Simulation summary

With HSE06, we obtain for In2SnC (indium tin carbide) in P63/mmc an incompressibility of 77 GPa.
With r2SCAN, we obtain for MgSc3Ru6Ni2 intermetallic in R3m (in the YSc3Ru6Ni2 lattice) an electronic density of states near the Fermi level (within about 0.4 eV) of 0.826 states/eV per atom.
Calculations on BaSr2Co3O6 in C2 with MACE-MPA-0 (machine-learned potential) yield an atomic volume of 16 Å³ per atom.
With PBEsol, we obtain for Sb4SeTe5 in Imm2 (at 4.5 GPa) (remark: doubtful: it relaxed to a cell whose proportions differ from the given one's by over 8%) an electronic density of states near the Fermi level (within about 0.2 eV) of 0.558 states/eV per atom.
With SOGGA, we obtain for La4Tl3 intermetallic in R-3 a calculated E_gap of 0.0 eV.
With r2SCAN, we obtain for AuGe4 (gold germanide) in Ccce (biaxially strained by +2.4% in the (010) plane) a unit-cell edge length a of 6.099 Å, a unit-cell parameter b of 10.42 Å, a lattice constant c of 6.110 Å, a mass per unit volume of 8.337 g/cm³, an average distance from each atom to its closest neighbor of 2.639 Å and a smallest first-neighbour distance of germanium of 2.621 Å.
Calculations on CsCuAs (cesium copper arsenide) in C2/m (biaxially strained by -1.5% in the (100) plane) with r2SCAN yield a calculated E_gap of 0.0 eV.
With r²SCAN+SOC, we obtain for CsPo in Pbam a calculated minimum direct band gap of 0.715 eV.
With HSE06, we obtain for Cd3PCl3 in Pm (in the Cd3AsCl3 lattice) a calculated minimum direct band gap of 2.076 eV, a Hill shear modulus of 8.55 GPa, a modulus of elasticity (Hill average) of 22.19 GPa, a Hill-averaged Poisson ratio of 0.298, a polycrystalline longitudinal sound velocity of 2.950 km/s and a polycrystalline shear wave velocity of 1.583 km/s.
With SevenNet-l3i5 (machine-learned potential), we obtain for Ta3ZnN (tantalum zinc nitride) in Cmcm a lowest zone-centre optic mode frequency (negative when imaginary) of 62.23 cm-1.
With SCAN+rVV10, we obtain for Co2Se (cobalt selenide) in Cmcm (in the Co2Te lattice) a net magnetic moment μ of 1.1 μB/atom.
With HSE06, we obtain for HgZnSSe in P3m1 a calculated E_gap of 1.2 eV.